Formula  Space group  Functional  Density of electronic states g(E) within roughly 0.2 eV on either side of the Fermi level [states/eV per atom]  Degree of spin polarisation around E$_F$ [%]  Largest on-site spin moment [μ_B]
MgCuO2  P3m1  PBE  0.601  -38.36  0.467